Relaxed structures from a DFT study of Al on Si's site at the C core of the basal 90° Shockley partial in SiC (P63mc)

They can include metastable forms and reference structures, such as a clean host or a free molecule. Learned potentials proposed many of the starting structures, and made any amorphous part.

The defect in the dipole's cell (AlC448Si447, net moment 1 μB), relaxed in r2SCAN:
896
Lattice="19.5304 -20.1947 -1.4829 17.7455 20.1947 1.5496 0 0 12.3107" pbc="T T T"
C 7.008 -2.981 -0.083
Si 5.331 -2.252 -0.103
C 19.095 -17.97 -0.037
Si 20.898 -17.346 -0.038
C 20.98 -15.452 -0.013
C 15.687 -15.423 -0.015
Si 17.464 -14.799 -0.01
Si 22.778 -14.829 -0.006
C 17.498 -12.907 0.012
C 22.814 -12.922 0.021
Si 15.738 -12.273 0.014
Si 21.043 -12.288 0.02
Si 26.39 -12.314 0.043
C 10.429 -10.414 0.024
C 15.736 -10.395 0.033
C 21.052 -10.391 0.04
Si 13.963 -9.775 0.034
Si 19.273 -9.76 0.041
Si 24.619 -9.75 0.049
C 8.647 -7.951 0.006
Si 10.42 -7.353 0.039
C 31.81 -5.315 0.026
Si 6.933 -4.85 -0.032
Si 28.178 -4.586 0.035
C 33.728 -2.81 -0.009
C 28.168 -2.607 0
Si 31.962 -2.155 -0.023
C 26.397 -10.393 0.051
C 13.941 -7.899 0.053
C 19.251 -7.863 0.061
C 24.614 -7.83 0.065
C 29.972 -7.824 0.05
Si 15.696 -7.256 0.061
Si 21.023 -7.232 0.067
Si 26.399 -7.183 0.066
C 10.411 -5.507 0.064
C 15.646 -5.375 0.087
C 20.97 -5.339 0.088
C 26.383 -5.258 0.08
Si 12.138 -4.815 0.086
Si 17.392 -4.726 0.092
Si 22.738 -4.696 0.095
C 12.083 -2.934 0.135
C 17.281 -2.835 0.116
C 22.626 -2.799 0.125
Si 15.482 -2.217 0.126
Si 20.796 -2.189 0.12
Si 26.232 -2.087 0.131
C 20.588 -0.304 0.138
Si 18.774 0.324 0.13
Si 10.317 -2.406 0.159
C 15.264 -0.334 0.153
Si 13.431 0.283 0.2
Si 24.05 0.375 0.192
C 25.863 -0.222 0.301
C 9.894 -0.582 0.453
C 8.303 -0.562 1.103
C 29.6 -0.197 1.302
C 4.43 -2.88 1.445
Si 7.888 -2.387 1.444
Si 2.709 -2.214 1.449
C 2.919 -0.32 1.409
Si 4.751 0.293 1.365
Si 31.409 0.394 1.428
C 4.912 2.183 1.418
Si 6.762 2.757 1.443
Si 18.244 -17.331 1.505
C 23.654 -15.472 1.529
C 18.326 -15.441 1.526
Si 14.835 -14.772 1.527
Si 20.111 -14.812 1.53
C 14.857 -12.892 1.549
Si 7.766 -7.347 1.538
C 7.778 -5.495 1.522
C 30.993 -2.758 1.529
Si 34.665 -2.187 1.524
Si 29.203 -2.063 1.5
C 34.867 -0.291 1.488
Si 36.678 0.334 1.499
C 31.583 2.278 1.499
Si 33.361 2.886 1.511
Si 28.169 3.026 1.526
C 6.818 4.676 1.492
C 28.18 4.87 1.541
Si 29.95 5.456 1.539
C 8.631 7.234 1.547
C 12.208 9.783 1.548
Si 10.43 10.436 1.543
C 15.799 12.31 1.529
C 21.099 12.283 1.533
Si 17.583 12.931 1.526
Si 22.871 12.888 1.535
Si 12.241 12.972 1.527
C 17.641 14.825 1.504
C 22.906 14.762 1.511
Si 14.097 15.483 1.501
Si 19.433 15.452 1.499
C 19.548 17.349 1.467
Si 17.806 17.995 1.468
C 20.15 -12.913 1.554
C 25.488 -12.944 1.576
Si 13.093 -12.267 1.551
Si 18.385 -12.282 1.555
Si 23.715 -12.298 1.566
C 13.088 -10.404 1.568
C 18.388 -10.393 1.575
C 23.724 -10.389 1.583
Si 11.313 -9.803 1.566
Si 16.614 -9.763 1.577
Si 21.943 -9.756 1.583
Si 27.292 -9.75 1.593
C 11.302 -7.944 1.578
C 16.589 -7.874 1.597
C 21.928 -7.851 1.602
C 27.295 -7.818 1.601
Si 13.053 -7.294 1.594
Si 18.352 -7.242 1.603
Si 23.706 -7.212 1.607
Si 29.079 -7.176 1.589
C 13.019 -5.423 1.621
C 18.297 -5.355 1.626
C 23.666 -5.31 1.627
C 29.091 -5.237 1.575
Si 9.541 -4.913 1.604
Si 14.752 -4.75 1.63
Si 20.054 -4.714 1.632
Si 25.446 -4.651 1.63
Si 30.922 -4.664 1.562
C 10.562 2.058 1.582
C 21.256 2.229 1.646
C 26.436 2.389 1.638
Si 12.297 2.76 1.64
Si 17.703 2.837 1.641
Si 22.988 2.881 1.645
C 12.24 4.673 1.604
C 17.619 4.726 1.612
C 22.925 4.761 1.61
Si 8.635 5.293 1.572
Si 14.017 5.328 1.604
Si 19.38 5.366 1.607
Si 24.664 5.434 1.596
C 13.995 7.24 1.578
C 19.342 7.258 1.583
C 24.645 7.301 1.578
C 29.954 7.322 1.559
Si 12.205 7.865 1.571
Si 17.558 7.879 1.579
Si 22.869 7.897 1.579
Si 28.181 7.926 1.563
C 17.551 9.771 1.557
C 22.857 9.766 1.563
Si 15.775 10.406 1.55
Si 21.088 10.398 1.556
Si 26.397 10.383 1.566
C 9.555 -3.087 1.671
C 14.655 -2.86 1.663
C 19.939 -2.821 1.656
C 25.356 -2.747 1.667
Si 12.868 -2.256 1.683
Si 18.127 -2.201 1.656
Si 23.491 -2.162 1.668
C 17.93 -0.316 1.67
C 23.234 -0.28 1.718
Si 16.11 0.31 1.683
Si 21.423 0.34 1.681
C 15.947 2.202 1.651
C 12.587 -0.382 1.763
Si 10.71 0.206 1.879
Si 26.615 0.549 1.875
Si 7.469 0.217 2.752
Si 28.842 0.556 2.812
C 5.6 -0.374 2.876
C 19.095 -17.97 3.042
Si 20.898 -17.346 3.041
Si 6.933 -4.849 3.045
C 7.006 -2.979 2.994
Si 5.325 -2.255 2.973
C 32.222 -0.264 2.979
Si 2.068 0.321 2.958
Si 34.031 0.352 3.023
C 7.589 2.075 2.955
C 2.23 2.212 2.98
C 34.199 2.24 3.048
C 29.009 2.395 3.043
Si 4.051 2.823 2.974
Si 30.77 2.95 3.045
Si 5.935 5.328 3.031
C 14.973 14.842 3.044
C 20.286 14.806 3.044
Si 22.068 15.422 3.04
Si 16.776 15.465 3.039
C 16.888 17.364 3.013
C 20.981 -15.452 3.066
C 15.687 -15.423 3.062
Si 17.464 -14.799 3.068
Si 22.778 -14.83 3.072
C 17.498 -12.907 3.09
C 22.814 -12.922 3.099
Si 15.738 -12.273 3.092
Si 21.043 -12.288 3.097
Si 26.39 -12.314 3.124
C 10.429 -10.414 3.102
C 15.736 -10.395 3.111
C 21.052 -10.391 3.117
C 26.397 -10.393 3.129
Si 13.963 -9.776 3.111
Si 19.273 -9.76 3.119
Si 24.619 -9.75 3.126
C 8.648 -7.951 3.083
C 13.941 -7.899 3.13
C 19.251 -7.863 3.139
C 24.614 -7.83 3.142
C 29.972 -7.824 3.128
Si 10.42 -7.353 3.116
Si 15.696 -7.257 3.139
Si 21.022 -7.232 3.144
Si 26.399 -7.183 3.143
C 10.412 -5.508 3.141
C 31.81 -5.315 3.103
Si 28.178 -4.585 3.113
C 33.729 -2.81 3.069
C 28.168 -2.607 3.078
Si 31.962 -2.155 3.054
C 9.528 4.713 3.114
C 14.939 4.709 3.149
C 25.549 4.832 3.136
C 30.812 4.819 3.072
Si 11.307 5.302 3.131
Si 16.708 5.352 3.145
Si 22.031 5.384 3.145
Si 27.302 5.471 3.091
C 11.32 7.235 3.11
C 16.674 7.252 3.12
C 21.998 7.268 3.122
C 27.296 7.328 3.1
Si 9.531 7.86 3.094
Si 14.884 7.87 3.114
Si 20.22 7.884 3.119
Si 25.52 7.916 3.113
C 9.537 9.792 3.082
C 14.883 9.773 3.093
C 20.208 9.767 3.098
C 25.511 9.774 3.106
Si 13.104 10.415 3.086
Si 18.437 10.403 3.092
Si 23.737 10.388 3.099
C 13.126 12.331 3.069
C 18.456 12.299 3.069
C 23.739 12.259 3.079
Si 14.919 12.943 3.065
Si 20.233 12.919 3.068
C 15.646 -5.375 3.164
C 20.97 -5.339 3.166
C 26.383 -5.258 3.158
Si 12.137 -4.814 3.164
Si 17.393 -4.727 3.17
Si 22.738 -4.696 3.173
C 12.084 -2.933 3.212
C 17.282 -2.835 3.194
C 22.626 -2.799 3.202
Si 10.32 -2.394 3.237
Si 15.483 -2.217 3.204
Si 20.796 -2.189 3.197
Si 26.232 -2.087 3.209
C 15.264 -0.335 3.231
C 20.588 -0.304 3.216
Si 18.774 0.324 3.207
C 13.252 2.168 3.201
C 18.613 2.215 3.184
C 23.873 2.261 3.19
Al 9.539 2.678 3.155
Si 15.017 2.816 3.185
Si 20.359 2.853 3.18
Si 25.571 2.975 3.175
C 20.28 4.738 3.151
Si 13.428 0.279 3.277
Si 24.05 0.375 3.27
C 25.862 -0.222 3.379
C 9.9 -0.566 3.536
C 8.308 -0.556 4.176
C 29.6 -0.197 4.38
Si 4.753 0.293 4.441
C 4.43 -2.879 4.526
Si 7.89 -2.385 4.518
Si 2.709 -2.214 4.527
C 2.92 -0.32 4.489
Si 31.409 0.394 4.506
C 4.917 2.182 4.512
Si 6.77 2.756 4.498
C 19.548 17.348 4.546
Si 17.806 17.995 4.546
C 17.996 19.891 4.52
Si 18.243 -17.331 4.583
C 23.654 -15.472 4.608
C 18.326 -15.441 4.603
Si 14.835 -14.772 4.605
Si 20.111 -14.812 4.608
C 14.857 -12.892 4.627
C 20.15 -12.913 4.632
Si 13.093 -12.267 4.629
Si 18.384 -12.282 4.633
Si 23.714 -12.299 4.644
C 13.088 -10.404 4.646
Si 11.313 -9.803 4.644
Si 7.766 -7.347 4.616
C 7.778 -5.494 4.599
Si 30.922 -4.664 4.639
C 30.993 -2.758 4.606
Si 34.665 -2.187 4.601
Si 29.203 -2.064 4.578
C 34.867 -0.291 4.566
Si 36.678 0.334 4.577
C 31.583 2.278 4.576
Si 33.361 2.886 4.589
Si 28.169 3.026 4.604
C 6.819 4.674 4.568
C 28.18 4.87 4.619
Si 8.635 5.294 4.625
Si 29.95 5.456 4.616
C 8.631 7.235 4.64
C 29.954 7.322 4.637
Si 12.205 7.865 4.645
Si 28.181 7.926 4.641
C 12.208 9.783 4.629
C 17.551 9.771 4.634
C 22.857 9.766 4.64
Si 10.43 10.435 4.62
Si 15.775 10.406 4.628
Si 21.088 10.398 4.633
Si 26.397 10.383 4.644
C 15.799 12.31 4.607
C 21.099 12.283 4.611
Si 17.583 12.931 4.604
Si 22.871 12.889 4.613
Si 12.241 12.972 4.605
C 17.641 14.825 4.582
C 22.906 14.763 4.589
Si 14.097 15.483 4.579
Si 19.433 15.452 4.577
C 25.486 -12.946 4.654
C 18.388 -10.393 4.653
C 23.725 -10.39 4.661
Si 16.614 -9.763 4.654
Si 21.943 -9.757 4.661
Si 27.292 -9.751 4.671
C 11.302 -7.944 4.655
C 16.589 -7.874 4.675
C 21.928 -7.851 4.68
C 27.295 -7.819 4.679
Si 13.053 -7.294 4.671
Si 18.352 -7.242 4.681
Si 23.707 -7.213 4.685
Si 29.079 -7.177 4.666
C 13.019 -5.423 4.698
C 18.297 -5.355 4.704
C 23.666 -5.311 4.705
C 29.091 -5.238 4.653
Si 9.541 -4.912 4.68
Si 14.753 -4.751 4.708
Si 20.054 -4.715 4.71
Si 25.446 -4.651 4.708
C 9.556 -3.085 4.745
C 14.656 -2.862 4.741
C 19.939 -2.821 4.733
C 25.356 -2.747 4.745
Si 18.128 -2.201 4.734
Si 23.491 -2.162 4.746
C 17.93 -0.317 4.748
C 15.947 2.202 4.729
C 21.256 2.229 4.724
C 26.436 2.389 4.715
Si 12.306 2.757 4.739
Si 17.703 2.837 4.718
Si 22.988 2.881 4.722
C 12.239 4.671 4.681
C 17.619 4.726 4.689
C 22.925 4.761 4.688
Si 14.016 5.327 4.68
Si 19.38 5.366 4.685
Si 24.664 5.434 4.673
C 13.995 7.24 4.657
C 19.342 7.258 4.661
C 24.645 7.301 4.655
Si 17.558 7.879 4.656
Si 22.869 7.897 4.657
Si 12.87 -2.259 4.761
C 12.591 -0.387 4.844
C 23.234 -0.28 4.796
Si 16.11 0.31 4.761
Si 21.423 0.34 4.759
C 10.573 2.052 4.803
Si 10.719 0.193 4.981
Si 26.615 0.549 4.952
Si 7.498 0.211 5.821
Si 28.842 0.556 5.89
C 5.616 -0.361 5.951
Si 2.068 0.322 6.036
C 7.687 2.104 6.039
C 19.095 -17.969 6.12
Si 20.898 -17.345 6.119
C 20.981 -15.451 6.143
C 15.687 -15.423 6.14
Si 17.464 -14.799 6.145
Si 22.778 -14.829 6.149
Si 6.934 -4.85 6.122
C 7.009 -2.979 6.071
C 33.728 -2.81 6.146
Si 5.332 -2.252 6.05
Si 31.962 -2.155 6.132
C 32.221 -0.264 6.057
Si 34.031 0.352 6.1
C 2.23 2.213 6.061
C 34.199 2.24 6.125
C 29.009 2.395 6.121
Si 4.05 2.824 6.053
Si 30.769 2.95 6.123
C 30.812 4.819 6.15
Si 5.935 5.327 6.105
C 13.126 12.331 6.147
C 18.456 12.299 6.147
Si 14.919 12.943 6.142
Si 20.233 12.919 6.145
C 14.973 14.842 6.122
C 20.286 14.807 6.122
Si 22.068 15.423 6.119
Si 16.776 15.465 6.117
C 16.888 17.364 6.091
C 17.498 -12.907 6.168
C 22.813 -12.922 6.177
Si 15.737 -12.273 6.169
Si 21.043 -12.287 6.175
Si 26.39 -12.32 6.199
C 10.429 -10.414 6.18
C 15.736 -10.395 6.189
C 21.052 -10.391 6.195
C 26.399 -10.397 6.206
Si 13.963 -9.775 6.189
Si 19.273 -9.76 6.196
Si 24.62 -9.752 6.204
C 8.647 -7.951 6.161
C 13.941 -7.899 6.208
C 19.251 -7.863 6.217
C 24.615 -7.832 6.22
C 29.973 -7.824 6.206
Si 10.42 -7.353 6.194
Si 15.696 -7.257 6.217
Si 21.023 -7.232 6.222
Si 26.399 -7.184 6.221
C 10.411 -5.507 6.218
C 15.646 -5.375 6.242
C 20.97 -5.339 6.244
C 26.383 -5.258 6.235
C 31.81 -5.315 6.181
Si 12.138 -4.816 6.242
Si 17.393 -4.727 6.247
Si 28.178 -4.586 6.19
C 28.168 -2.607 6.155
Si 9.567 2.681 6.215
C 9.531 4.626 6.193
C 14.941 4.71 6.227
C 20.28 4.738 6.229
C 25.549 4.832 6.213
Si 11.32 5.291 6.206
Si 16.71 5.353 6.223
Si 22.031 5.384 6.223
Si 27.302 5.471 6.169
C 11.311 7.222 6.187
C 16.674 7.252 6.198
C 21.998 7.268 6.199
C 27.296 7.328 6.178
Si 9.529 7.865 6.172
Si 14.884 7.87 6.191
Si 20.22 7.885 6.196
Si 25.52 7.916 6.19
C 9.538 9.793 6.162
C 14.883 9.773 6.171
C 20.208 9.768 6.176
C 25.511 9.774 6.184
Si 13.104 10.415 6.164
Si 18.437 10.403 6.169
Si 23.737 10.388 6.176
C 23.739 12.259 6.157
Si 22.738 -4.696 6.25
C 12.084 -2.935 6.29
C 17.282 -2.835 6.272
C 22.626 -2.799 6.28
Si 10.318 -2.405 6.316
Si 15.483 -2.218 6.282
Si 20.796 -2.189 6.275
Si 26.232 -2.088 6.286
C 15.265 -0.335 6.31
C 20.588 -0.304 6.294
Si 18.774 0.324 6.285
Si 24.05 0.375 6.347
C 13.271 2.171 6.287
C 18.613 2.215 6.262
C 23.873 2.261 6.268
Si 15.029 2.817 6.267
Si 20.36 2.853 6.258
Si 25.572 2.975 6.252
Si 13.434 0.281 6.355
C 25.863 -0.222 6.457
C 9.897 -0.581 6.616
C 8.308 -0.561 7.257
C 29.599 -0.197 7.457
Si 4.76 0.294 7.518
C 4.433 -2.876 7.602
Si 7.888 -2.39 7.597
Si 2.711 -2.213 7.604
C 2.925 -0.318 7.565
C 34.867 -0.291 7.644
Si 31.409 0.395 7.583
C 4.934 2.183 7.582
Si 6.784 2.765 7.586
C 6.82 4.675 7.646
C 19.548 17.349 7.624
Si 17.806 17.995 7.624
C 17.996 19.891 7.598
Si 18.242 -17.331 7.66
C 23.655 -15.472 7.684
C 18.325 -15.44 7.681
Si 14.834 -14.772 7.683
Si 20.111 -14.811 7.685
C 14.856 -12.892 7.705
C 20.149 -12.912 7.709
C 25.488 -12.947 7.731
Si 13.093 -12.267 7.706
Si 18.384 -12.281 7.71
Si 23.714 -12.298 7.721
C 13.088 -10.404 7.724
C 18.388 -10.393 7.731
C 23.725 -10.39 7.738
Si 11.313 -9.803 7.722
Si 16.614 -9.763 7.732
Si 21.943 -9.757 7.738
Si 27.292 -9.752 7.749
C 11.302 -7.944 7.733
Si 7.766 -7.348 7.694
Si 13.053 -7.294 7.749
Si 29.079 -7.177 7.744
C 7.778 -5.495 7.677
C 29.091 -5.238 7.731
Si 30.922 -4.664 7.717
C 30.992 -2.758 7.684
Si 34.665 -2.187 7.679
Si 29.203 -2.064 7.656
Si 36.678 0.335 7.655
C 31.582 2.278 7.654
Si 33.361 2.887 7.666
Si 28.169 3.026 7.681
C 28.18 4.87 7.696
Si 8.631 5.281 7.711
Si 29.95 5.456 7.694
C 8.636 7.219 7.71
C 13.993 7.239 7.734
C 19.342 7.258 7.739
C 24.645 7.301 7.733
C 29.954 7.322 7.714
Si 12.203 7.86 7.723
Si 17.558 7.879 7.734
Si 22.869 7.897 7.735
Si 28.181 7.926 7.718
C 12.207 9.779 7.706
C 17.551 9.771 7.712
C 22.857 9.766 7.718
Si 10.43 10.435 7.699
Si 15.776 10.406 7.706
Si 21.088 10.398 7.711
Si 26.397 10.383 7.721
C 15.799 12.31 7.685
C 21.099 12.283 7.689
Si 17.583 12.931 7.682
Si 22.871 12.889 7.69
Si 12.241 12.972 7.683
C 17.641 14.825 7.66
C 22.907 14.763 7.666
Si 14.097 15.483 7.657
Si 19.433 15.452 7.655
C 16.589 -7.874 7.753
C 21.928 -7.851 7.757
C 27.296 -7.82 7.756
Si 18.352 -7.242 7.759
Si 23.707 -7.213 7.762
C 13.019 -5.424 7.776
C 18.297 -5.355 7.782
C 23.667 -5.311 7.783
Si 9.541 -4.916 7.759
Si 14.752 -4.75 7.786
Si 20.054 -4.715 7.787
Si 25.446 -4.651 7.785
C 9.555 -3.09 7.825
C 14.653 -2.859 7.818
C 19.939 -2.821 7.811
C 25.357 -2.747 7.822
Si 12.866 -2.257 7.838
Si 18.128 -2.201 7.812
Si 23.491 -2.162 7.823
C 17.93 -0.317 7.826
Si 16.111 0.31 7.84
Si 21.424 0.34 7.836
C 10.513 2.085 7.82
C 15.952 2.202 7.81
C 21.257 2.229 7.801
C 26.436 2.389 7.793
Si 12.308 2.765 7.804
Si 17.707 2.838 7.798
Si 22.989 2.881 7.8
C 12.24 4.671 7.759
C 17.62 4.727 7.767
C 22.925 4.762 7.766
Si 14.021 5.328 7.758
Si 19.38 5.366 7.763
Si 24.665 5.434 7.751
C 12.582 -0.378 7.921
C 23.235 -0.28 7.874
Si 26.615 0.549 8.03
Si 10.704 0.188 8.051
Si 7.495 0.208 8.902
C 5.616 -0.36 9.03
Si 28.842 0.556 8.968
C 7.008 -2.98 9.15
Si 5.331 -2.252 9.129
C 32.221 -0.264 9.135
Si 2.07 0.322 9.112
C 7.684 2.105 9.121
C 2.235 2.213 9.135
Si 4.057 2.825 9.129
C 19.094 -17.969 9.195
Si 20.897 -17.345 9.194
C 20.98 -15.451 9.22
C 15.687 -15.423 9.218
Si 17.464 -14.799 9.223
Si 22.778 -14.828 9.227
C 17.498 -12.907 9.245
Si 15.737 -12.273 9.247
C 8.648 -7.951 9.239
Si 6.934 -4.851 9.201
C 33.728 -2.81 9.224
C 28.168 -2.607 9.233
Si 31.962 -2.155 9.21
Si 34.031 0.353 9.178
C 34.198 2.24 9.203
C 29.009 2.395 9.199
Si 30.769 2.951 9.2
C 30.812 4.819 9.227
Si 5.934 5.328 9.188
Si 27.302 5.471 9.246
Si 9.53 7.86 9.249
C 9.538 9.788 9.238
C 14.883 9.773 9.248
Si 13.104 10.414 9.241
Si 18.438 10.404 9.247
C 13.126 12.33 9.224
C 18.457 12.3 9.225
C 23.738 12.259 9.235
Si 14.919 12.943 9.22
Si 20.233 12.919 9.223
C 14.973 14.842 9.199
C 20.287 14.807 9.199
Si 22.069 15.424 9.196
Si 16.776 15.465 9.195
C 16.888 17.364 9.168
C 22.813 -12.921 9.254
Si 21.043 -12.287 9.253
Si 26.39 -12.32 9.278
C 10.429 -10.414 9.257
C 15.736 -10.395 9.266
C 21.052 -10.391 9.273
C 26.399 -10.397 9.284
Si 13.963 -9.776 9.267
Si 19.273 -9.76 9.274
Si 24.62 -9.752 9.282
C 13.941 -7.899 9.286
C 19.251 -7.863 9.294
C 24.615 -7.832 9.298
C 29.973 -7.824 9.283
Si 10.42 -7.354 9.272
Si 15.696 -7.256 9.295
Si 21.023 -7.232 9.3
Si 26.399 -7.184 9.299
C 10.412 -5.509 9.296
C 15.645 -5.374 9.32
C 20.97 -5.339 9.321
C 26.383 -5.258 9.313
C 31.81 -5.315 9.259
Si 12.138 -4.816 9.319
Si 17.392 -4.726 9.325
Si 22.738 -4.696 9.328
Si 28.178 -4.586 9.268
C 17.281 -2.835 9.349
C 18.616 2.215 9.34
C 23.873 2.261 9.345
Si 9.55 2.69 9.3
Si 15.024 2.817 9.341
Si 20.362 2.853 9.336
Si 25.572 2.975 9.33
C 9.528 4.627 9.274
C 14.94 4.71 9.304
C 20.281 4.738 9.306
C 25.549 4.832 9.291
Si 11.321 5.292 9.288
Si 16.71 5.353 9.3
Si 22.032 5.384 9.3
C 11.312 7.22 9.265
C 16.673 7.252 9.276
C 21.998 7.268 9.277
C 27.296 7.328 9.256
Si 14.884 7.87 9.27
Si 20.22 7.885 9.274
Si 25.52 7.916 9.268
C 20.208 9.768 9.253
C 25.511 9.773 9.261
Si 23.737 10.388 9.254
C 12.084 -2.933 9.367
C 22.626 -2.8 9.358
Si 10.318 -2.405 9.392
Si 15.481 -2.217 9.359
Si 20.796 -2.189 9.353
Si 26.233 -2.088 9.364
C 15.262 -0.333 9.387
C 20.589 -0.304 9.371
Si 13.428 0.28 9.433
Si 18.776 0.324 9.363
Si 24.05 0.376 9.425
C 13.253 2.171 9.357
C 25.863 -0.222 9.534
C 9.897 -0.575 9.689
C 8.307 -0.56 10.334
C 29.6 -0.197 10.535
C 2.924 -0.319 10.643
Si 4.758 0.294 10.598
Si 18.243 -17.331 10.738
C 4.433 -2.876 10.68
Si 7.889 -2.389 10.676
Si 2.71 -2.213 10.682
Si 29.203 -2.064 10.733
C 34.867 -0.291 10.721
Si 36.678 0.335 10.731
Si 31.409 0.394 10.661
C 4.933 2.183 10.66
C 31.582 2.278 10.732
Si 6.782 2.765 10.674
Si 33.361 2.887 10.744
C 6.82 4.675 10.726
C 17.641 14.825 10.737
C 22.906 14.763 10.744
Si 14.097 15.483 10.734
Si 19.433 15.452 10.733
C 19.549 17.349 10.701
Si 17.807 17.995 10.701
C 17.998 19.892 10.675
C 23.653 -15.471 10.761
C 18.325 -15.441 10.758
Si 14.835 -14.772 10.76
Si 20.111 -14.812 10.763
C 14.857 -12.892 10.782
C 20.15 -12.913 10.787
C 25.486 -12.945 10.808
Si 13.093 -12.268 10.784
Si 18.384 -12.282 10.788
Si 23.714 -12.298 10.799
C 13.088 -10.404 10.801
C 18.388 -10.393 10.808
C 23.724 -10.389 10.816
Si 11.313 -9.803 10.8
Si 16.614 -9.763 10.809
Si 21.943 -9.756 10.816
Si 27.292 -9.751 10.827
C 11.302 -7.944 10.811
C 16.589 -7.874 10.83
C 21.928 -7.851 10.835
C 27.295 -7.819 10.834
Si 7.766 -7.348 10.771
Si 13.053 -7.294 10.827
Si 18.352 -7.242 10.836
Si 23.707 -7.213 10.84
Si 29.079 -7.177 10.821
C 7.778 -5.495 10.754
C 29.091 -5.238 10.808
Si 9.541 -4.916 10.836
Si 30.922 -4.664 10.795
C 30.992 -2.758 10.762
Si 34.665 -2.187 10.757
Si 28.169 3.027 10.759
C 12.24 4.672 10.838
C 17.62 4.727 10.844
C 22.925 4.762 10.843
C 28.18 4.87 10.774
Si 8.631 5.281 10.799
Si 14.02 5.329 10.837
Si 19.38 5.366 10.84
Si 24.665 5.434 10.829
Si 29.95 5.456 10.772
C 8.636 7.219 10.787
C 13.993 7.239 10.811
C 19.342 7.258 10.816
C 24.645 7.301 10.811
C 29.954 7.322 10.792
Si 12.203 7.861 10.804
Si 17.559 7.879 10.811
Si 22.869 7.897 10.812
Si 28.181 7.926 10.796
C 12.207 9.779 10.782
C 17.551 9.771 10.79
C 22.857 9.766 10.796
Si 10.43 10.435 10.776
Si 15.776 10.406 10.783
Si 21.088 10.398 10.789
Si 26.397 10.383 10.799
C 15.799 12.31 10.762
C 21.099 12.283 10.767
Si 17.583 12.931 10.76
Si 22.871 12.889 10.768
Si 12.241 12.972 10.76
C 13.019 -5.424 10.854
C 18.297 -5.355 10.859
C 23.666 -5.311 10.86
Si 14.751 -4.749 10.864
Si 20.054 -4.715 10.865
Si 25.446 -4.651 10.863
C 9.555 -3.089 10.901
C 14.653 -2.859 10.896
C 19.939 -2.821 10.889
C 25.357 -2.747 10.9
Si 12.865 -2.256 10.917
Si 18.127 -2.201 10.889
Si 23.491 -2.162 10.901
C 17.93 -0.316 10.903
Si 16.111 0.31 10.916
Si 21.424 0.34 10.914
C 10.51 2.087 10.874
C 15.951 2.202 10.882
C 21.257 2.229 10.88
C 26.436 2.389 10.871
Si 12.306 2.766 10.883
Si 17.707 2.838 10.873
Si 22.989 2.881 10.878
C 12.58 -0.376 10.999
C 23.235 -0.28 10.951
Si 10.701 0.19 11.13
Si 26.615 0.549 11.108
Si 7.493 0.21 11.985
Si 28.842 0.556 12.046
C 5.613 -0.361 12.109
C 32.221 -0.264 12.212
Si 2.067 0.322 12.189
C 7.684 2.104 12.201
C 2.228 2.213 12.209
Si 4.046 2.824 12.205
C 16.888 17.364 12.245
Si 34.031 0.352 12.255
C 34.199 2.24 12.28
C 29.009 2.395 12.276
Si 30.769 2.95 12.278
C 30.812 4.819 12.305
Si 5.934 5.328 12.269
Si 27.302 5.471 12.324
C 11.311 7.223 12.344
C 27.296 7.328 12.333
Si 9.529 7.865 12.327
Si 14.884 7.87 12.348
Si 25.52 7.916 12.346
C 9.538 9.793 12.314
C 14.883 9.773 12.325
C 20.208 9.768 12.331
C 25.511 9.773 12.339
Si 13.104 10.415 12.319
Si 18.437 10.404 12.325
Si 23.737 10.388 12.332
C 13.126 12.331 12.301
C 18.457 12.3 12.302
C 23.739 12.259 12.312
Si 14.919 12.943 12.297
Si 20.233 12.919 12.301
C 14.973 14.842 12.277
C 20.287 14.807 12.277
Si 22.069 15.424 12.274
Si 16.776 15.465 12.272
C 13.267 2.173 12.427
C 18.613 2.215 12.417
C 23.873 2.261 12.423
Si 9.565 2.682 12.386
Si 15.027 2.818 12.415
Si 20.36 2.853 12.413
Si 25.572 2.975 12.408
C 9.53 4.627 12.353
C 14.941 4.711 12.382
C 20.28 4.738 12.384
C 25.549 4.832 12.369
Si 11.32 5.293 12.371
Si 16.71 5.353 12.378
Si 22.031 5.384 12.378
C 16.674 7.253 12.353
C 21.998 7.268 12.355
Si 20.22 7.885 12.352
C 17.996 19.891 13.752
